Simulation summary

Calculations on BaLa<sub>2</sub>In<sub>2</sub>Se<sub>7</sub> (Pbam, no. 55) with optB88-vdW yield a volume of 28.0 A^3/atom.